Calculated properties

the reaction N2H4* → 2 NH2* on Ru(10-11) by harmonic transition-state theory on optB88-vdW//rev-vdW-DF2 (remark: the same calculation in rev-vdW-DF2 missed its lab check on barriers) → base-10 logarithm of the forward reaction rate constant in s⁻¹ at 200 °C 10.3, base-10 logarithm of the forward reaction rate constant in s⁻¹ at 300 °C 10.8, base-10 logarithm of the forward reaction rate constant in s⁻¹ at 400 °C 11.1, log10 of the site-normalized backward rate constant in s⁻¹ at unit coverages, 300 °C -8.4, common logarithm of the reaction probability per molecule striking the surface from the gas at 300 °C 0.0
reaction MoO* → Mo* + O* on Mo(110) precovered with 10.7 O per nm², surface cell area 1.12 nm² by harmonic transition-state theory on r2SCAN+rVV10//rev-vdW-DF2 (remark: the same calculation in rev-vdW-DF2 missed its lab check on clean surfaces' barriers; the layer rearranges into a higher form than its reference, and a lower one may exist; an adsorbed state may be short-lived; the layer has a lower arrangement that the search missed; the saddle has no imaginary mode on a rigid slab; may be too fast, as any rise to the separated fragments isn't counted) → base-10 logarithm of the forward reaction rate constant in s⁻¹ at 200 °C 2.3, base-10 logarithm of the forward reaction rate constant in s⁻¹ at 300 °C 4.2, base-10 logarithm of the forward reaction rate constant in s⁻¹ at 400 °C 5.5
the reaction SiHCl2* → SiHCl* + Cl* on Rh(111) by harmonic transition-state theory on rev-vdW-DF2 (remark: this method missed its lab check on barriers) → base-10 logarithm of the forward reaction rate constant in s⁻¹ at 200 °C 11.9, base-10 logarithm of the forward reaction rate constant in s⁻¹ at 300 °C 12.0, base-10 logarithm of the forward reaction rate constant in s⁻¹ at 400 °C 12.1, log10 of the site-normalized backward rate constant in s⁻¹ at unit coverages, 300 °C 6.5